Crystal & Space group & System & Theory & E(ε) − E(0) [meV/atom] & Average in-plane stress (tensile positive) [GPa] \\
\hline
2H-gold & - & under biaxial strain of -0.5% in the (11-20) plane & SevenNet-l3i5 (machine-learned potential) & 0.234 & -0.396 \\
rock-salt InN & Fm-3m & +1.6% biaxial strain in the (001) plane & DFT-PBEsol & 5.219 & 4.242 \\